DFT results

Within GGA-PBEsol, trigonal Al3InAs2Sb2 in P3m1 is found to have a volume of 27.1 Å³ per atom.
Within HSE, the Ag_In defect in tetragonal Al2InIr3 in P4/mmm (1 in 4) is found to have a density of states within about 0.4 eV of the Fermi level of 0.196 states/eV per atom.
Within EAM (force field), the (11-20) surface of CoPt2Ni in R-3m (8.0 Å film) is found to have a surface energy of 2.63 J/m².
A thin (10-11)-oriented layer of molybdenum sesquioxide (Mo2O3) (about 10 Å thick, with S for the outermost O) was studied in r²SCAN, where its work function equals 5.49 eV.
The (11-20) surface of rhombohedral cesium hexafluoroaurate (CsAuF6) in R-3m (8.1 Å film) was studied in PET-MAD-S 1.6 (machine-learned potential), where its surface energy equals 0.09 J/m².
The Va_Nb⁰ defect in monoclinic NbCrCa2O6 in P21/c (40-atom cell) was studied in HSE (remark: not the ground state), where its theoretical widest gap near the Fermi level equals 2.012 eV, its theoretical gap between filled and empty levels equals 2.012 eV, its net spin moment of the cell equals 7 μB and its largest spin moment on one atom equals 1.741 μB.
The B_Ge defect (site 10 of 12) in monoclinic SnGe3 in Cm (1 in 36) was studied in PET-OMat-S (machine-learned potential), where its substitution energy equals 1.46 eV.
The (110) surface of tetragonal Mo2Ti in I4/mmm (11.0 Å film) was studied in r²SCAN+SOC, where its density of states within about 0.2 eV of the Fermi level equals 0.852 states/eV per atom.
Within GGA-PBEsol, the (010) surface of monoclinic Sn5MgTe6 in C2/m (13.2 Å film) is found to have an electron affinity of 4.13 eV.
monoclinic Ti5Se3S in Cm was studied in GGA-PBEsol, where its density of states within about 0.4 eV of the Fermi level equals 0.732 states/eV per atom and its energy of mixing from Ti5Se4 and Ti5S4 in the I4/m structure equals 1.999 meV/atom.
InTaO3 in C2/m was studied in r²SCAN, where its volume equals 17.0 Å³ per atom.
Within DFT-LDA, tetragonal Li2RuZr3 in P4/mmm is found to have a density of states within about 0.4 eV of the Fermi level of 1.021 states/eV per atom.
The (001) surface of Sc2NO in C2/c (6.7 Å film) was studied in HISS, where its theoretical band gap equals 0.00 eV.
The (110) surface of tetragonal AlMoNbTi in P4mm (9.2 Å film) was studied in HSE (remark: doubtful: it includes the strain energy of another functional's geometry), where its surface energy equals 2.42 J/m².
The Ge_Sn defect in NiAs-type SnPt (25% Ge) was studied in rVV10, where its density of states within about 0.4 eV of the Fermi level equals 0.438 states/eV per atom.
Within MACE-MPA-0 (machine-learned potential), the Va_Ru⁰ defect (site 4 of 4) in tetragonal Al8CuCoRu6 in P4/mmm (32-atom cell, from the pure elements) is found to have a formation energy of 1.06 eV.
A thin (101)-oriented layer of AuTa (about 12 Å thick ({111} on the underlying cubic axes)) was studied in GGA-PBEsol, where its lattice constant a equals 2.868 Å, its lattice constant b equals 5.026 Å, its mean distance to the nearest neighbour equals 2.799 Å and its height between the outermost atoms equals 9.454 Å.
Within PET-OMat-S (machine-learned potential), W substituting for Nb in Nb3In in Pm-3n (1 in 24) is found to have a substitution energy of 0.50 eV.
The (0001) surface of hexagonal lanthanum(III) bromide (15.6 Å film) was studied in r²SCAN, where its electron affinity equals 3.49 eV.
monoclinic SnTiHfS6 in Cm was studied in DFT-LDA, where its theoretical band gap equals 0.54 eV.
The (001) surface of monoclinic SbP5 in P21/m (5.4 Å film) was studied in r²SCAN+SOC, where its ionization energy equals 5.15 eV.
The Na_Sr defect in trigonal Pd2LaSrAs2 in P-3m1 (1 in 4) was studied in r²SCAN, where its lattice constant a equals 4.317 Å, its lattice constant c equals 8.526 Å, its mean distance from the doped site to its 12 nearest neighbours equals 3.317 Å and its change in volume per atom equals -0.679 %.
The (10-11) surface of Eu in P63/mmc (11.6 Å film) was studied in GGA-PBEsol, where its mean distance to the nearest neighbour equals 3.701 Å, its distance between the film's outermost nuclei equals 9.047 Å and its shortest distance between two atoms equals 3.698 Å.
The (11-20) surface of hexagonal CrMoTa2N4 in P-6m2 (5.7 Å film) was studied in GGA-PBEsol (remark: doubtful: the result may have an error that comes from the set-up or the analysis), where its largest spin moment on one atom equals 2.230 μB.
Within ωB97X, cubic Mg4Se3O in Pm-3m is found to have a theoretical band gap of 7.10 eV.
Within HSE, cubic SnHgCa2 in Fm-3m is found to have a theoretical band gap of 0.24 eV.
The (100) surface of monoclinic WTa2Zr2C5 in C2/m (9.2 Å film) was studied in r²SCAN, where its mean distance to the nearest neighbour equals 2.106 Å, its distance between the film's outermost nuclei equals 7.968 Å and its shortest distance between two atoms equals 1.882 Å.
Within GAM, the Au_Ni defect (site 2 of 3) in tetragonal Ni4Y2Ge3Si in P-4m2 (1 in 16) is found to have a density of states within about 0.4 eV of the Fermi level of 0.528 states/eV per atom.
Within GGA-PBEsol, the (10-11) surface of rhombohedral Al3Fe8 in R-3m (3.4 Å film) is found to have a magnetic moment of 1.77 μB per atom.
rhombohedral chromium diboride (CrB2) in R-3m was studied in r²SCAN, where its density of states within about 0.2 eV of the Fermi level equals 0.364 states/eV per atom.
The (100) surface of tetragonal Cu7Ag in I4/mmm (9.1 Å film) was studied in r²SCAN, where its density of states within about 0.2 eV of the Fermi level equals 0.276 states/eV per atom.
Within GGA-PBEsol, the Lu_Ir defect in cubic IrNb3 in Pm-3n (25% Lu) is found to have a density of states within about 0.4 eV of the Fermi level of 0.876 states/eV per atom.